Computed values

1. BaGd2O4 (space group Pnma), U: 5, valence: 3: r²SCAN+U, with Gd³⁺ and U = 5 eV r2SCAN+U energy of the highest occupied 4f state -4.7 eV, r2SCAN+U energy of the lowest unoccupied 4f state 7.0 eV
2. orthorhombic cesium silver bismuth fluoride (CsAg$_7$Bi$_8$F$_{32}$) (space group No. 44), (101) slab: DFT (r2SCAN) surface energy 0.30 J/m²
3. Cu16Cd8Sn7TcTe24Se8 (space group Cm): r²SCAN+rVV10 shear elastic modulus 20 GPa, Young's modulus 54 GPa
4. tetragonal rubidium iridium gallium germanide (RbIrGa$_4$Ge$_2$) (space group No. 123): DFT (r2SCAN) ΔE$_f$ -0.23 eV per atom
5. monoclinic NaInSnTeSe$_6$ (space group No. 5): r²SCAN+rVV10 ΔE$_f$ -0.52 eV per atom
6. triclinic K$_{12}$BaY$_{13}$BiS$_{25}$ (space group No. 1), neutral vacant sulfur site, μ_S at the S-rich limit: DFT (r2SCAN) energy of formation 5.18 eV
7. La4Y2O9 (space group C2/m): DFT (r2SCAN) ΔE$_f$ -3.70 eV per atom
8. monoclinic CaYAlTiO$_6$ (space group No. 7), (010) slab: DFT (r2SCAN) surface energy 1.41 J/m²